the reaction BH2* → BH* + H* on Ru(10-15) was studied in harmonic transition-state theory on rev-vdW-DF2 (remark: this method missed its lab check on barriers), where its 200 °C forward rate constant, log10(k/s⁻¹) equals 11.8, its 300 °C forward rate constant, log10(k/s⁻¹) equals 12.1, its 400 °C forward rate constant, log10(k/s⁻¹) equals 12.3 and its common logarithm of the rate constant of the back reaction in s⁻¹ per site, at 300 °C and unit coverages equals 9.9.
Within harmonic transition-state theory on RPBE//rev-vdW-DF2, the reaction AlI* → Al* + I* on Cu(111) (remark: an earlier saddle may be higher) is found to have a 200 °C forward rate constant, log10(k/s⁻¹) of 4.9, a 300 °C forward rate constant, log10(k/s⁻¹) of 6.3, a 400 °C forward rate constant, log10(k/s⁻¹) of 7.3, a common logarithm of the rate constant of the back reaction in s⁻¹ per site, at 300 °C and unit coverages of 12.2 and a reactive sticking coefficient at 300 °C (log10) of 0.0.